Task: estimate the GW (G₀W₀@PBE) result for anatase-type ZrO2 in I41/amd.
Answer: theoretical band gap 5.7 eV
In the lab, ZrO2 (phase not stated) shows a band gap of 5.8 eV.

Task: estimate the HSE06@PBE result for W₂Mo₂S₃Se₅ in P3m1, No. 156 (+1.5% biaxial strain in the (0001) plane).
Answer: theoretical band gap 1.1 eV

Task: estimate the DFT (PBEsol) result for sulvanite Cu₃VS₄.
Answer: lowest optical phonon at the zone centre (negative if imaginary) 95.11 cm⁻¹, mean electronic relative permittivity 7.569, long-wavelength refractive index (mean over directions) 2.751 and birefringence (extraordinary less ordinary index) 0.000

Task: estimate the SevenNet-l3i5 (machine-learned potential) result for FeMnB₈ in P2/m, No. 10.
Answer: lowest optical phonon at the zone centre (negative if imaginary) 61.14 cm⁻¹

Q: What does DFT (PBEsol) give for Ba₂ZrTiO₆ in P4/mmm, No. 123?
A: The volume is 14 Å³ per atom.

Task: estimate the HSE06@PBE result for 8H-ZnS in P63mc (+2% uniaxial strain along [0001]).
Answer: theoretical smallest direct gap 3.219 eV
Measurements on unstrained ZnS (8H, P63mc) find a band gap of 3.83 eV.

Task: estimate the DFT (PBE) result for LaFeSi in P4/nmm, No. 129 (+0.5% uniaxial strain along [110]).
Answer: density of states within about 0.2 eV of the Fermi level 0.942 states/eV per atom, energy relative to the unstrained cell 0.219 meV/atom and uniaxial stress, positive in tension 0.835 GPa

Task: estimate the MACE-MPA-0 (machine-learned potential) result for BaSrTi₂O₆ in Cm, No. 8 (-0.8% biaxial strain in the (010) plane).
Answer: volume 13 Å³ per atom

Task: estimate the r2SCAN meta-GGA result for RhCu in Pm3̄m, No. 221 (at 12 GPa).
Answer: density of states within about 0.2 eV of the Fermi level 1.864 states/eV per atom, mean Fermi velocity 2.869 10⁵ m/s and enthalpy relative to the Cmmm structure -4.300 meV/atom

Task: estimate the DFT (PBE) result for Al4PAs3 in R3m.
Answer: theoretical smallest direct gap 1.918 eV

Q: What does DFT-LDA give for ZrNF in F4̄3m, No. 216?
A: The theoretical smallest direct gap is 3.706 eV.

Q: What does r2SCAN meta-GGA give for spinel LiTi₂O₄ (+1.5% biaxial strain in the (001) plane)?
A: The density of states within about 0.4 eV of the Fermi level is 0.329 states/eV per atom.

Q: What does BLYP give for Ba₂SiGeF₁₂ in C2/m, No. 12?
A: The hole mass (harmonic mean over directions) is 3.810 m_e.

Q: What does DFT (PBEsol) give for Ti2IrPdSi4 in Pm?
A: The volume is 14 Å³ per atom.

Task: estimate the PBE0 result for hexagonal La2O2S in P-3m1.
Answer: theoretical smallest direct gap 5.205 eV

Q: What does PW91 give for HfNbC₂ in P6̄m2, No. 187?
A: The density of states within about 0.2 eV of the Fermi level is 0.695 states/eV per atom and the mean Fermi velocity is 2.995 10⁵ m/s.

Task: estimate the DFT (PBEsol) result for Nb₂VRe in P2/m, No. 10 (-1% uniaxial strain along [010]).
Answer: lattice constant a 2.769 Å, lattice constant b 4.380 Å, lattice constant c 5.187 Å, density 11.36 g/cm³, mean distance to the nearest neighbour 2.698 Å and shortest distance from Re to its first shell of neighbours 2.701 Å

Q: What does PET-OMAD-S+D3(BJ) (machine-learned potential) give for OsGe in P213 (+0.8% biaxial strain in the (111) plane)?
A: The lowest optical phonon at the zone centre (negative if imaginary) is 95.06 cm⁻¹.

Q: What does DFT (PBEsol) give for Sn₄S₇Se in R3m, No. 160 (+1.2% biaxial strain in the (0001) plane)?
A: The energy relative to the unstrained cell is 1.788 meV/atom and the mean in-plane stress, positive in tension is 1.052 GPa.

Q: What does HSE06 hybrid DFT give for MgZnO₂ in P3m1, No. 156 (+3% biaxial strain in the (0001) plane) (remark: doubtful: it includes the strain energy of another functional's geometry)?
A: The energy relative to the unstrained cell is 21.41 meV/atom.

Q: What does revPBE give for Co₂GeSi in P2₁, No. 4 (-1.5% uniaxial strain along [001])?
A: The density of states within about 0.4 eV of the Fermi level is 0.433 states/eV per atom.

Task: estimate the r²SCAN+D3(BJ) result for B₂NP in Pmm2, No. 25.
Answer: hole mass (harmonic mean over directions) 0.473 m_e

Task: estimate the GFN1-xTB (tight binding) result for Si in C2/m (+1.2% uniaxial strain along [100]).
Answer: hole mass (harmonic mean over directions) 0.358 m_e, energy relative to the unstrained cell 0.936 meV/atom and uniaxial stress, positive in tension 1.104 GPa
As measured, unstrained Si (Fd-3m) has a hole mass of 0.537 m_e.

Q: What does DFT-LDA give for Sn2SiGeO8 in Cmmm (at 2 GPa)?
A: The theoretical band gap is 1.3 eV.